First-principles data

Task: estimate the r²SCAN result for a dilute Mo solute in tetragonal Zr$_{5}$Te$_{4}$ (I4/m) (remark: it replaces Zr).
Answer: E$_{sol}$ at the solubility limit 0.75 eV and solute misfit volume -8.2 Å³ per solute atom